Computed values

1. Ba2PbSi2O6(SO4) (#62): HSE06 calculated VBM–CBM gap 5.23 eV
2. HoBi2O4Cl (#123): GW (G0W0 from r2SCAN) (remark: 4f levels left out) calculated VBM–CBM gap 2.90 eV
3. Cs2ThSnTe4 (#10): HSE06 calculated VBM–CBM gap 1.34 eV
4. AcFeO3 (#74): r2SCAN+U calculated VBM–CBM gap 2.75 eV
5. Y5As2O10Cl (#12): HSE06 calculated VBM–CBM gap 4.33 eV
6. K2PtU3O12 (#166): HSE06 calculated VBM–CBM gap 2.98 eV
7. Ba3AlP3 (#62): r2SCAN+rVV10 calculated VBM–CBM gap 0.76 eV
8. RbGeSbSe3 (#11): r2SCAN+rVV10 calculated VBM–CBM gap 0.89 eV